{"formula": "TlPb2ScS4", "sg": "R-3m, #166", "xc": "r²SCAN+rVV10", "density ρ [g/cm³]": 6.57, "cohesive energy [eV atom⁻¹]": 4.22}
{"formula": "NaNbO3", "sg": "Cmcm, #63", "xc": "DFT-PBE", "density ρ [g/cm³]": 4.47, "energy above the lowest-energy combination of other phases [meV atom⁻¹]": 85, "cohesive energy [eV atom⁻¹]": 5.92, "lab value": "NaNbO3 (orthorhombic, Pbcm): density 4.55 g/cm³"}
{"formula": "Pb3WO6", "sg": "Cm, #8", "xc": "r²SCAN+rVV10", "density ρ [g/cm³]": 9.09, "cohesive energy [eV atom⁻¹]": 5.20}
{"formula": "Ba3Am2O5Te", "sg": "Pmmm", "xc": "DFT-r2SCAN", "density ρ [g/cm³]": 7.46, "energy above the lowest-energy combination of other phases [meV atom⁻¹]": 41, "cohesive energy [eV atom⁻¹]": 5.30}